slab model of the orthorhombic Pca21 ZrO2 (100) surface (free-standing, 6 cation layers), polar axis c, 1×2 cell, bare, doped with 2 Sc for Zr and 1 O vacancy per 51 Å² cell, dopants in the second cation layer / r2SCAN+rVV10 (remark: not checked against measurements; includes a move of the O vacancy to the surface) / average ECN of Sc: 5.4 / average bond length d_avg at the Sc site: 2.087 angstrom / mean Bader charge q_B of scandium: 2.09 e / minimum distance between scandium atoms: 3.57 angstrom / shortest Sc–V_O distance: 4.13 angstrom / mean Δ(bond vector) far from dopants: 0.02 angstrom